First-principles data

With DFT-r2SCAN, we obtain for an O atom (bonded to 3 Ga; 2.72 Å from the defect) at an O vacancy (charge 0; the missing O was bonded to 3 Ga; nearest metals Ga at 1.4 Å, Ga at 1.8 Å, Ga at 2.2 Å, Ga at 2.8 Å and Ga at 3.0 Å) in amorphous form of Ga2O3 (remark: not checked against measurements; a learned potential made the glass; with the core hole its sign may differ) an initial-state O 1s binding-energy shift (relative to its element's mean in the defect-free film) of 0.31 eV and an initial-state O 1s binding-energy shift (relative to the same atom without the defect) of 0.03 eV.
Calculations on the reaction SiCH3* + H* → CH4* + Si* on Mo/Si-terminated tetragonal MoSi2(110) with harmonic transition-state theory on r2SCAN+rVV10//rev-vdW-DF2 (remark: the same calculation in rev-vdW-DF2 missed its lab check on barriers) yield a log10 of the forward rate constant in s⁻¹ (200 °C, per site at unit coverages) of -13.6, a log10 of the forward rate constant in s⁻¹ (300 °C, per site at unit coverages) of -9.0, a log10 of the forward rate constant in s⁻¹ (400 °C, per site at unit coverages) of -5.8 and a log10 of the backward rate constant in s⁻¹ (300 °C, per site at unit coverages) of -8.2.
With DFT-r2SCAN, we obtain for zinc oxide (ZnO) (P6_3mc) (wurtzite structure, in uniaxial strain normal to (11-20), lateral lattice held) a volume change (at 18% tensile strain) of 18.0 %.
Calculations on Ni(iPr-amd)2 adsorbed on Ni/Si-terminated NiSi(111) precovered with 3.9 Cl per nm² (1.54 nm² cell, iPr-amd: N,N'-diisopropylacetamidinate) with rev-vdW-DF2 (remark: this method missed its lab check on clean surfaces; the surface itself rearranges; the layer rearranges into a higher form than its reference, and a lower one may exist; an adsorbed state may be short-lived; the search may have missed a lower arrangement of the layer; it binds differently on the clean surface) yield a change in adsorption energy from the clean surface (positive if weaker) of 1.28 eV.
With DFT-r2SCAN, we obtain for nickel trialuminide (NiAl3) (Pnma) (cementite-type structure, axes c < a < b, in shear on (110) along [001], other stresses relaxed) a true shear stress (at 13.1% shear strain) of 8.27 GPa.
Calculations on WC (P-6m2) (WC-type structure, under a constant hydrostatic pressure of 8 GPa, in tension along [0001], other stresses relaxed, stress and strain counted from the hydrostatic state) with DFT-r2SCAN (remark: past the first instability in r2SCAN) yield a shortest W-C distance (among the unstrained crystal's neighbours, at the highest stress) of 2.41 Å and a longest W-C distance (among the unstrained crystal's neighbours, at the highest stress) of 2.41 Å.
Calculations on vanadium in an interstitial position in AlNTi2 (P6_3/mmc) with PBEsol on r2SCAN geometries yield a magnetic moment of V of 0 μB.
With DFT-HSE06, we obtain for a Ca atom occupying an Al lattice site next to a Zn atom occupying an Al lattice site in alpha-alumina (in its lowest form at each charge) (remark: the supercell may bias an open shell's anisotropy; not checked against measurements) a slope of the formation energy with tensile biaxial strain in the (001) plane (charge -1, Fermi level at the valence band top) of -583 meV/%, a slope of the formation energy with tensile strain under uniaxial stress along [100] (charge -1, Fermi level at the valence band top, minimum over orientations) of -256 meV/% and a slope of the formation energy with tensile strain under uniaxial stress along [100] (charge -1, Fermi level at the valence band top, maximum over orientations) of -170 meV/%.
With r2SCAN+rVV10, we obtain for the reaction H(surface) + 1/2 Cl2(g) → Cl(surface) + 1/2 H2(g) on 4H-SiC(000-1), with one H on each top C atom, after replacing 12.2 H per nm² by Cl (0.98 nm² cell) (remark: this method missed its lab check on metals; a rebuilt layer, which a real surface needn't reach; on the hexagonally stacked one of this polytype's two terraces) a mean reaction energy (from zero up to this coverage) of -0.23 eV.
Calculations on an O vacancy with two H inside, in amorphous InGaO (cation ratio In:Ga = 1:1) (mean over sites) with HSE06 + transition-state theory with r2SCAN prefactors (remark: a learned potential made the glass; not checked against measurements; leaves out hops that are too fast for the theory, which lowers the mean) yield a log10 of the lowest-barrier hop's rate per second (charge 0, H moves among the metals, at 100 °C) of -3.0, a log10 of the lowest-barrier hop's rate per second (charge 0, H moves among the metals, at 250 °C) of 1.6 and a log10 of the lowest-barrier hop's rate per second (charge 0, H moves among the metals, at 400 °C) of 4.1.
Calculations on an O atom (of a hydroxyl; neighbours In at 2.16 Å (which has 6 O), In at 2.25 Å (5 O); H at 0.981 Å; 0.98 Å from the defect) at interstitial H (charge +1; as a hydroxyl; nearest metals In at 2.6 Å, In at 2.6 Å, In at 2.6 Å, In at 2.8 Å and In at 3.4 Å) in amorphous oxide of In and Zn in the atomic ratio 5:1 with HSE06 ΔSCF on r2SCAN geometries (remark: a learned potential made the glass; without the cell's charged background, about 0.2 eV higher per unit of positive charge) yield a core-level O 1s binding-energy shift (relative to its element's mean in the defect-free film) of 1.28 eV.
With HISS, we obtain for a vacancy of O next to a vacancy of O in HfZrO4 (Pc) (on the O site with 2 Hf + 1 Zr neighbours at a mean 2.11 Å and the O site with 2 Hf + 2 Zr neighbours at a mean 2.19 Å, net spin 1 μB at charge +3 and 0 μB at charge +2, in a metastable form at charge +3) (remark: one charge is never the lowest (negative U); the pair isn't bound at some charges; such values missed their lab check) a vertical emission energy if radiative (electron capture at charge +3) of 1.26 eV and a vertical photoionization energy (electron release from charge +2) of 3.37 eV.
Calculations on a Nb atom occupying a Zr lattice site next to an Y atom occupying a Zr lattice site in monoclinic zirconia (P2_1/c) (charge -1, spin 1/2, about C1 symmetry, nucleus: Nb with 7 O at 2.01 to 2.28 Å, part of the defect and with the most spin) with r2SCAN on HSE06 geometries (remark: transition-metal guests' couplings missed their lab check; the orbital term is left out, and may be large; in a test radical the isotropic part was over 25% off the all-electron value) yield an axial ⁹³Nb hyperfine coupling b (A∥ = a + 2b) of 80.0 MHz.
With rev-vdW-DF2, we obtain for the splitting of surface-bound CoH(PF3)4 into surface-bound Co(PF3)4 and H on the Co/Si-terminated (100) face of CoSi already carrying 2.6 PF3 adsorbates per square nanometer (1.56 nm² cell) (remark: this method missed its lab check on clean surfaces' barriers) an activation barrier from the adsorbed reactant of 0.63 eV and an energy of the transition state relative to the gas-phase reactant of -0.15 eV.
With DFT-r2SCAN, we obtain for a Zn atom (bonded to 4 O at 1.96 to 2.17 Å) in amorphous InGaZnO_x (In/Ga/Zn molar ratio 1/2/1) (defect-free, quenched sample 5) (remark: such values missed their lab check; a learned potential made the glass) a quadrupole coupling C_Q of ⁶⁷Zn of -20.9 MHz and a field-gradient asymmetry η of 0.75.
With PBEsol on r2SCAN geometries, we obtain for dissolved Cu in Al (Fm-3m) (remark: the same calculation in r2SCAN missed its lab check on differences between solutes) an equilibrium activation energy of diffusion by vacancies, from its most stable site of 1.31 eV.
With PBEsol on rescaled r2SCAN geometries, we obtain for the Co_Cu + H_i defect complex in copper (Cu) (Fm-3m) (108-site supercell) (remark: not checked against measurements; only an order of magnitude, with no vibrational entropy) a log10 of the equilibrium pairing constant (the pairs' concentration over the product of the lone atoms', all per host atom, in dilute solution at 100 °C) of 3.6 and a log10 of the equilibrium pairing constant (the pairs' concentration over the product of the lone atoms', all per host atom, in dilute solution at 400 °C) of 2.4.
With PBE0-D3(BJ) on r2SCAN+rVV10 geometries, we obtain for one H2 molecule in amorphous ZrSiO4 network (at one cell's lowest site, centred 2.81 Å from the nearest atom of the undisturbed glass, closest contact H to O 2.61 Å) (remark: not checked against measurements; a learned potential made the glass) a solution energy (from the free gas, negative if bound) of -0.16 eV.
Calculations on the reaction Zr(MeCp)2* → Zr(cyclo[C(CH2)CHCHCHCH])(MeCp)* + H* on Si-terminated ZrSi2(021) (axes c < a < b) with harmonic transition-state theory on RPBE//rev-vdW-DF2 yield a log10 of the forward rate constant in s⁻¹ (200 °C) of -2.3, a log10 of the forward rate constant in s⁻¹ (300 °C) of 0.1, a log10 of the forward rate constant in s⁻¹ (400 °C) of 1.9 and a log10 of the backward rate constant in s⁻¹ (300 °C, per site at unit coverages) of -0.5.
With transition-state theory with Eckart tunneling on ωB97M-V//ωB97X-D3(BJ), we obtain for the gas-phase oxidative addition of CH4 to IrH(CO)3 to form IrH2(CH3)(CO)3 (remark: this method missed its lab check on rates; may be far slower at low pressure) a log10 of the reaction probability per collision (100 °C, high-pressure limit) of -16.5, a log10 of the reaction probability per collision (200 °C, high-pressure limit) of -13.9, a log10 of the reaction probability per collision (300 °C, high-pressure limit) of -12.1 and a log10 of the reaction probability per collision (400 °C, high-pressure limit) of -10.8.
Calculations on heavily germanium-doped AlP (F-43m, 1.5×10²¹ dopant atoms/cm³ on 6.25% of the phosphorus sites) (periodic array of neutral dopants, at the undoped r2SCAN lattice, no spin-orbit coupling) with DFT-r2SCAN (remark: not checked against measurements; its carriers are neither clearly free nor bound; the valence band edge is ill-defined) yield a calculated mean energy of the impurity band in the gap (above the valence band edge) of 0.17 eV, a calculated bottom of the impurity band in the gap (above the valence band edge) of -0.12 eV, a calculated top of the impurity band in the gap (above the valence band edge) of 0.45 eV, a filling of the impurity band in the gap of 76 %, a share on Ge of the impurity band in the gap of 30 % and a share on Ge's neighbors of the impurity band in the gap of 16 %.
Calculations on the reaction SiH2Cl2(g) + H* → SiH2Cl* + HCl(g) (exchange with a surface group; the molecule's Si atom gives one of its own H atoms to the leaving group, and takes the surface's) at a surface Sn atom next to Ge on H-covered Ge(001)-2×1 (2.56 nm² cell) with transition-state theory on ωB97M-V//r2SCAN+rVV10 (remark: not checked against measurements) yield a log10 of the rate of crossing the barrier in s⁻¹ (from the gas at 1 Torr, per free site, 300 °C) of -11.2, a log10 of the rate of crossing the barrier in s⁻¹ (from the gas at 1 Torr, per free site, 400 °C) of -9.1, a log10 of the rate of crossing the barrier in s⁻¹ (from the gas at 1 Torr, per free site, 500 °C) of -7.5, a log10 of the rate constant of crossing the barrier in s⁻¹ (from the adsorbed state, 300 °C) of -2.8, a log10 of the rate constant of crossing the barrier in s⁻¹ (from the adsorbed state, 400 °C) of -0.4 and a log10 of the rate constant of crossing the barrier in s⁻¹ (from the adsorbed state, 500 °C) of 1.4.
Calculations on the splitting of adsorbed H2 into 2 adsorbed hydrogen atoms on the molybdenum (321) surface carrying 9.0 CO species per square nanometer (1.11 nm² cell) with harmonic transition-state theory on RPBE//rev-vdW-DF2 (remark: the layer has a lower arrangement that the search missed; the search may have missed a lower arrangement of the layer) yield a log10 of the forward rate constant in s⁻¹ (200 °C) of 8.1, a log10 of the forward rate constant in s⁻¹ (300 °C) of 8.9, a log10 of the forward rate constant in s⁻¹ (400 °C) of 9.5 and a log10 of the reaction probability per collision from the gas (300 °C, if the layer doesn't block it) of -6.7.
With HSE06 on r2SCAN geometries, we obtain for O on P's site at the P core of the 30° Shockley partial in GaP (F-43m) (Burgers vector 1/6⟨112⟩, line along ⟨110⟩, glide plane (111), core structure: glide set, with its core atoms paired along the line, one defect per 15.4 Å of line) (remark: the same calculation in r2SCAN missed its lab check in Si; includes the potential of a charged line, which depends on the cell) a binding energy to the dislocation (positive if they attract, Fermi level at mid-gap, charge -1 at the core and +1 in the bulk) of 1.95 eV, a binding energy to the dislocation (positive if they attract, charge +1) of 0.51 eV and a binding energy to the dislocation (positive if they attract, charge -1) of 2.58 eV.